Computed values

GGA-PBEsol predicts that a (001) slab of tetragonal NpS2 (P4/nmm) (thickness t = 22.4 Å) has a net magnetic moment of 1.2 μB per atom.
GGA-PBEsol predicts that a (0001) slab of trigonal Fe9PtPd2 (P-3m1) (thickness t = 12.7 Å) has a net magnetic moment of 2.1 μB per atom.